We ran HSEsol on the (10-11) surface of Cu7In6 (R-3m) (4.4 Å film) (remark: doubtful: it includes the strain energy of another functional's geometry) and found that its surface energy γ is 0.9 J/m².
We ran r2SCAN on the point defect V_Cl× (2-fold site) in a sheet of AuAgCl4 (calculated in a cell of 36 atoms) (remark: doubtful) and found that its E_vac − E_VBM is 7.0 eV.
We ran PBEsol on the point defect I_Te in Cs6OTe2 (P-3) (substituted fraction x = 1/6) (remark: doubtful: the moment doesn't fit the electron count, so bands are partly filled on this k-mesh) and found that its net spin magnetisation per cell is 0.749 μB and its maximum local spin moment is 0.006 μB.
We ran PBEsol on Cd substituting for Al in BaAgAlH6 (F-43m) (1 in 4) (remark: doubtful) and found that its substitution energy E_sub is 1.2 eV.
When the point defect V_Nb× (site 2 of 3) in Nb3Ta2C2N3 (P3m1) (calculated in a cell of 40 atoms) is calculated with r2SCAN-L, the electronic density of states near the Fermi level (within about 0.4 eV) is 0.413 states/eV per atom.
We ran LDA on a neutral Pt-on-Hf antisite in Mg2HfPt3 (P-3m1) (36-atom cell, from the pure elements) (remark: doubtful: it includes the strain energy of another functional's geometry) and found that its formation energy is 2.1 eV.
When a sheet of W2Mo3Se10 (Cm) (1 layer) is calculated with rVV10, the electron affinity is 3.9 eV.
We ran HSE06+D3 on NiPt2PdS8 (C2/m) and found that its atomic volume is 19 Å3/atom.
We ran r2SCAN+rVV10 on a neutral Se vacancy in NiSe (P-3m1) (36-atom cell, Ni-rich) and found that its formation energy is 2.2 eV.
When Re substituting for Nb in InNbO4 (P2/c) (1 in 4) is calculated with optB88-vdW (remark: doubtful: it includes the strain energy of another functional's geometry), the substitution energy E_sub is 5.5 eV.
When Ga3In5As8 (Pm) is calculated with r2SCAN0+SOC, the theoretical max. energy gap near EF is 1.267 eV and the theoretical energy separation between the highest filled and lowest empty states is 1.267 eV.
We ran MACE-MPA-0+D3(BJ) (machine-learned potential) on CdHg3S2Te2 (R3m) and found that its K0 is 43 GPa.
When Np3YH8 (Pm-3m) is calculated with PBEsol, the ρ is 9.754 g/cm3, the average nearest-neighbor distance is 2.224 angstrom, the lattice parameter a is 5.162 angstrom, the average distance from Np to its 8 nearest neighbors is 2.241 angstrom and the average distance from Y to its 8 nearest neighbors is 2.218 angstrom.
We ran LAK on the point defect Ag_Ta in CrB-type TaB (substituted fraction x = 1/14) (remark: doubtful: it includes the strain energy of another functional's geometry) and found that its substitution energy E_sub is 4.7 eV.
When the point defect Ge_Sn× (site 2 of 2) in SnGe2Si2 (Imm2) (calculated in a cell of 30 atoms) is calculated with HSE06, the theoretical max. energy gap near EF is 0.616 eV and the theoretical energy separation between the highest filled and lowest empty states is 0.616 eV.
When a (11-20) slab of Bi2SbTe (R-3m) (11.5 Å thick layer) is calculated with HSEsol (remark: doubtful: it includes the strain energy of another functional's geometry), the surface energy γ is 0.3 J/m².